First-principles data

| compound | space group | system | method | result |
|---|---|---|---|---|
| Ca3AsP2 | P-62m, No. 189 | - | LDA | computed occupied-unoccupied gap 0.141 eV |
| BaSi2 | P4332 | Be substituting for Si, 12.5% Be | r2SCAN+D3(BJ) | computed occupied-unoccupied gap 0.000 eV |
| Cd3InGaO6 | R3m, No. 160 | N on the O site (site 5 of 6), 16.7% N | PBE0 | computed occupied-unoccupied gap 0.000 eV; net μ_spin per cell 1 Bohr magnetons |
| ordered InP0.25As0.25Sb0.5 | P-4m2, No. 115 | neutral As-on-P antisite defect, 32-atom cell | PBEsol+D3(BJ) | computed occupied-unoccupied gap 0.000 eV |
| Si3Ge2Sn | Pmm2, No. 25 | neutral Si-on-Sn antisite defect (site 1 of 2), 24-atom cell | PBEsol | computed occupied-unoccupied gap 0.133 eV |
| ilmenite-type NaMnCl3 | - | neutral vacant Mn site, 30-atom cell | HSE06 | computed occupied-unoccupied gap 1.522 eV; net μ_spin per cell 23 Bohr magnetons; maximum spin magnetic moment on a single atom 4.588 Bohr magnetons |
| Ag2PbMnCl6 | R-3, No. 148 | neutral vacant Cl site, 30-atom cell | PBE0 | computed occupied-unoccupied gap 1.687 eV; net μ_spin per cell 14 Bohr magnetons; maximum spin magnetic moment on a single atom 4.583 Bohr magnetons |
| ordered Rb1.5K0.5NaBi | P3m1, No. 156 | neutral vacant Bi site (site 2 of 2), 32-atom cell | PBEsol | computed occupied-unoccupied gap 0.000 eV |